monoclinic Au8Zn3 (#12)
functional: r²SCAN
optical dielectric constant (real part, 633 nm): -17
ε″(633 nm): 7.1

tetragonal V4MnRu3 (#123)
functional: r²SCAN
optical dielectric constant (real part, 633 nm): 7.0
ε″(633 nm): 31

Y4GeBiTe2 (P2/m)
functional: r2SCAN+rVV10
optical dielectric constant (real part, 633 nm): 9.1
ε″(633 nm): 11

orthorhombic Au2Sn (#62)
functional: r²SCAN
optical dielectric constant (real part, 633 nm): -25
ε″(633 nm): 24

hexagonal BaAuZn (#194)
functional: r²SCAN
optical dielectric constant (real part, 633 nm): -7.1
ε″(633 nm): 13

LaNiGe (I41md)
functional: r²SCAN
optical dielectric constant (real part, 633 nm): -3.6
ε″(633 nm): 14

VCr5Ge2 (P-4m2)
functional: r²SCAN
optical dielectric constant (real part, 633 nm): -1.0
ε″(633 nm): 41

orthorhombic Y2CoPtSi4 (#38)
functional: r²SCAN
optical dielectric constant (real part, 633 nm): 2.9
ε″(633 nm): 12